- monoclinic HfO₂ [P2₁/c, no. 14], substitutional sulfur impurity at the oxygen site (SO), charge -1, spin 1/2, on the O site with 3 Hf at a mean 2.08 Å, about C1 symmetry, nucleus: Hf with 7 O at 2.06 to 2.27 Å, 3.13 Å from the atom with the most spin: PBEsol on HSE06 geometries (remark: hardly checked against measurements for such a metal; the orbital term is left out, and may be large; the isotropic part lacks core polarization) ¹⁷⁷Hf isotropic hyperfine parameter a_iso -12.3 MHz, axial part (A∥ − A_iso)/2 of the ¹⁷⁷Hf hyperfine tensor 5.58 MHz
- HfSiO₄ [I4₁/amd, no. 141], vacancy–nitrogen defect pair (VO–NO), charge 0, spin 1/2, about Cs symmetry, nucleus: Hf with 6 O at 2.05 to 2.26 Å and 1 N at 2.11 Å, 3.05 Å from the atom with the most spin: r2SCAN on HSE06 geometries (remark: this charge is never the stable one; the isotropic part lacks core polarization) ¹⁷⁷Hf isotropic hyperfine parameter a_iso -16.8 MHz, axial part (A∥ − A_iso)/2 of the ¹⁷⁷Hf hyperfine tensor 1.35 MHz